Calculated properties

With rev-vdW-DF2, we obtain for Al(N(CH3)2)2Cp adsorbed on Al-terminated D023-ZrAl3(110) a shortest bond from adsorbate Al to surface Al of 2.78 Å, a shortest bond from adsorbate Al to surface Zr of 2.97 Å, a shortest bond from adsorbate N to surface Al of 2.04 Å, a Al-N bond length within the adsorbate of 2.00 Å, a C-N bond length within the adsorbate of 1.48 Å and a Al-C bond length within the adsorbate of 2.18 Å.

With rev-vdW-DF2, we obtain for an Al(CH3)2 adsorbate on Al-terminated RuAl(100) bearing 16.7 O atoms nm⁻² (surface cell area 1.07 nm²) (remark: the surface itself rearranges; the layer rearranges into a lower form than its reference; an adsorbed state may be short-lived) a shortest bond from adsorbate Al to surface Al of 3.12 Å, a longest Al-C bond length within the adsorbate of 1.97 Å and a C-H bond length within the adsorbate of 1.10 Å.